DFT results

Zn-Si co-doped wurtzite Al$_{0.67}$Sc$_{0.33}$N with 8.33% Zn and 8.33% Si on the cation sites, stress-free, Al$_{24}$Sc$_{16}$Si$_4$Zn$_4$N$_{48}$ SQS supercell, one configuration
functional: r²SCAN+rVV10
mean Born effective charge of Al (perpendicular to c): 2.67 e
mean Born effective charge of Al (along c): 2.77 e
mean Born effective charge of Sc (perpendicular to c): 3.02 e
mean Born effective charge of Sc (along c): 3.29 e
mean Born effective charge of Si (perpendicular to c): 3.21 e
mean Born effective charge of Si (along c): 3.43 e

Mg-Ta co-doped wurtzite AlN with 8.33% Mg and 4.17% Ta on the cation sites, stress-free, Al$_{42}$Mg$_4$Ta$_2$N$_{48}$ SQS supercell, one configuration
functional: r²SCAN+rVV10
mean Born effective charge of Al (perpendicular to c): 2.56 e
mean Born effective charge of Al (along c): 2.71 e
mean Born effective charge of Mg (perpendicular to c): 1.85 e
mean Born effective charge of Mg (along c): 1.97 e
mean Born effective charge of Ta (perpendicular to c): 3.58 e
mean Born effective charge of Ta (along c): 4.19 e

tetragonal (P42/nmc) HfO2 with Al on 6.25% of the cation sites and Ta on 6.25% of the cation sites, stress-free, one quasi-random Hf28Al2Ta2O64 cell
functional: r²SCAN+rVV10
remark: the tetragonal cell is distorted, and is tetragonal only on average
mean Born effective charge of Al: 3.24 e
mean Born effective charge of Hf: 5.15 e
mean Born effective charge of Ta: 6.08 e
mean Born effective charge of O: -2.54 e

polar orthorhombic (Pca21) Hf0.5Zr0.5O2 with Al on 6.25% of the cation sites and compensating vacancies on 1.56% of the O sites, (001) film at -1% biaxial strain, one quasi-random Hf15Zr15Al2O63 cell
functional: r²SCAN+rVV10
mean Born effective charge of Al: 3.37 e
mean Born effective charge of Hf: 5.20 e
mean Born effective charge of Zr: 5.29 e
mean Born effective charge of O: -2.60 e

Al$_{0.75}$Sc$_{0.25}$N (wurtzite), Lu content 2.08% of cation sites, stress-free, Al$_{35}$Sc$_{12}$LuN$_{48}$ SQS supercell, one configuration
functional: r²SCAN+rVV10
mean Born effective charge of Al (perpendicular to c): 2.61 e
mean Born effective charge of Al (along c): 2.74 e
mean Born effective charge of Sc (perpendicular to c): 2.99 e
mean Born effective charge of Sc (along c): 3.25 e
mean Born effective charge of Lu (perpendicular to c): 2.84 e
mean Born effective charge of Lu (along c): 2.95 e

polar o-HfO$_2$ co-doped on the cation sublattice with Al (3.12%) and Ta (3.12%), stress-free, Hf$_{30}$AlTaO$_{64}$ SQS supercell, one configuration
functional: r²SCAN+rVV10
mean Born effective charge of Al: 3.50 e
mean Born effective charge of Hf: 5.20 e
mean Born effective charge of Ta: 6.21 e
mean Born effective charge of O: -2.59 e

Al,F-codoped t-HfO$_2$ (P42/nmc) with 3.12% Al on the cation sublattice and 1.56% F on the anion sublattice, stress-free, Hf$_{31}$AlO$_{63}$F SQS supercell, one configuration
functional: r²SCAN+rVV10
remark: the tetragonal cell is distorted, and is tetragonal only on average; the atoms moved further after the cell was relaxed, which leaves some stress
mean Born effective charge of Al: 3.20 e
mean Born effective charge of Hf: 5.19 e
mean Born effective charge of O: -2.58 e
mean Born effective charge of F: -1.47 e

aluminum–cerium co-doped tetragonal HfO$_2$ (P42/nmc), on 12.5% and 6.25% of cation sites respectively, with 3.12% of O sites vacant as compensation, stress-free, Hf$_{26}$Al$_4$Ce$_2$O$_{62}$ SQS supercell, one configuration
functional: r²SCAN+rVV10
remark: the tetragonal cell is distorted, and is tetragonal only on average
mean Born effective charge of Al: 3.12 e
mean Born effective charge of Hf: 5.13 e
mean Born effective charge of Ce: 5.30 e
mean Born effective charge of O: -2.53 e